[r2SCAN with HSE06 band edges] SmLi₃Sb₂ in P3̄m1, Te replacing Sb, under the most favorable growth conditions for the defect: formation energy with the Fermi level at midgap = 0.04 eV
[r2SCAN with HSE06 band edges] Ra2B5O9I in Pnn2, I vacancy, site 2b at 0 0.5 -0.13, in the growth that favours it most: formation energy with the Fermi level at midgap = -0.09 eV
[r2SCAN with HSE06 band edges] BaGeTeO₆ in P6̄c2, Sb replacing Ge, under the most favorable growth conditions for the defect (remark: further charges may be stable): formation energy with the Fermi level at midgap = -0.26 eV
[r2SCAN with HSE06 band edges] silver metagermanate in P2₁2₁2₁, Cl replacing O, 4a site at x = 0.15, y = 0.92, z = 0.96, in equilibrium with the competing phases the host would decompose into (remark: further charges may be stable): formation energy with the Fermi level at midgap = 1.83 eV
[r2SCAN+rVV10 with HSE06 band edges] C₂₈H₁₆Cu₂FeN₁₂ in P1̄, vacant H site, 2i site at (0.17, 0.49, 0.91), in equilibrium with the host's decomposition products: formation energy with the Fermi level at midgap = 1.91 eV
[r2SCAN with HSE06 band edges] kesterite-type copper zinc tin sulphide, vacant S site, under the most favorable growth conditions for the defect (remark: further charges may be stable): formation energy with the Fermi level at midgap = 1.12 eV
[r2SCAN+rVV10 with HSE06 band edges] magnesium tellurite molybdate in P2₁2₁2, Te-on-Mg antisite, under the most favorable growth conditions for the defect (remark: further charges may be stable): formation energy with the Fermi level at midgap = 0.89 eV
[r2SCAN with HSE06 band edges] PdAg₂BaF₆ in C2/m, vacant F site, crystallographic site 4e at (0.25, 0.25, 0), synthesis conditions most favoring the defect (remark: further charges may be stable): formation energy with the Fermi level at midgap = 1.19 eV
[r2SCAN+rVV10 with HSE06 band edges] Tl₃SbS₃ in R3m, O replacing S, under the most favorable growth conditions for the defect: formation energy with the Fermi level at midgap = 0.57 eV
[r2SCAN with HSE06 band edges] ordered Ga₀.₅Al₀.₅F₃ in R3̄, native F interstitial, under the most favorable growth conditions for the defect: formation energy with the Fermi level at midgap = 2.41 eV
[r2SCAN with HSE06 band edges] lutetium digermanate in P1̄, native O interstitial, under the most favorable growth conditions for the defect (remark: further charges may be stable): formation energy with the Fermi level at midgap = 0.30 eV
[r2SCAN+rVV10 with HSE06 band edges] Sn₂InBi₃Se₈ in C2/m, N replacing Se, 4i, frac. coords. 0.34 0 0.32, growth conditions minimizing the defect's E_form: formation energy with the Fermi level at midgap = 2.57 eV